Computed values

Sn2Ge6TeSSe6 [No. 8] by HSE03 (remark: doubtful: it includes the strain energy of another functional's geometry) → mixing energy relative to SnGe3SSe3 and SnGe3TeSe3 in the Pm structure 1.401 meV atom⁻¹